Calculated properties

According to LDA, orthorhombic Ga2CrSb2 [Ibam, No. 72] has a magnetic moment of 0.38 μB per atom.
According to LDA, monoclinic SnFeMnF6 [C2, No. 5] has a magnetic moment of 1.00 μB per atom.